Simulation summary

the reaction MoCp2* + H* → Mo(Cp)* + CpH* on Mo(321) was studied in rev-vdW-DF2 (remark: this method missed its lab check; the saddle is only one stage's, and another may be higher; the barrier may be far too high, as the path may not begin at the reactant's lowest pose; DFT didn't follow the whole path; the saddle is mainly another motion than the bond's breaking), where its activation barrier with respect to the separately adsorbed reactants equals 1.39 eV.

the step ZnCl(ad) + H(ad) → HCl(ad) + Zn(ad) on the Ru (0001) facet was studied in rev-vdW-DF2 (remark: this method missed its lab check), where its activation barrier with respect to the separately adsorbed reactants equals 1.47 eV.

Within rev-vdW-DF2, the CH2C(O)CHCHCHCH* + O* → CH2C(O)CHCCHCH* + OH* step on the (111) surface of Rh (remark: this method missed its lab check) is found to have an activation barrier with respect to the separately adsorbed reactants of 1.51 eV.